[HSE06] Si, Cᵢ-Al_Si associate (remark: Al_Si–C_i(+1) can rearrange into a lower defect; Al_Si–C_i can rearrange into a lower defect): total magnetisation (charge state +1) = 0 μB
[HSE06] ordered Hf₀.₅Zr₀.₅O₂ (Pc, #7), Y_Hf, an ordered alloy (remark: the host may rearrange around Y_Hf(+1)): total magnetisation (charge state +1) = 2 μB
[HSE06] 4H-SiC, Sc_Si-N_C associate: total magnetisation (charge state 0) = 0 μB
[HSE06] C (Fd-3m), Al on C's site next to interstitial C (remark: Al_C–C_i(+3) has rearranged away from the named sites; Al_C–C_i(+3) may not be converged): total magnetisation (charge state +3) = 0 μB
[HSE06] zinc-blende SiGe (F-43m), C on Si's site next to a vacancy of Ge, an ordered alloy (remark: C_Si–v_Ge(0) can rearrange into a lower defect; another spin is within 0.1 eV): total magnetisation (charge state 0) = 0 μB
[HSE06] GaN, Fᵢ-As_N associate (remark: the host may rearrange around As_N–F_i(+1); As_N–F_i can rearrange into a lower defect): total magnetisation (charge state +1) = 0 μB
[HSE06] hexagonal La₂O₃ (P3̄m1, #164), Zr_La-Sr_La associate (remark: the host may rearrange around Sr_La–Zr_La(+1)): total magnetisation (charge state +1) = 1 μB
[HSE06] HfSiO4 (I41/amd), N on O's site next to Si on Hf's site: total magnetisation (charge state +3) = 0 μB, total magnetisation (charge state +1) = 0 μB, total magnetisation (charge state 0) = 1 μB, total magnetisation (charge state -1) = 0 μB, total magnetisation (charge state -2) = 1 μB, total magnetisation (charge state -3) = 0 μB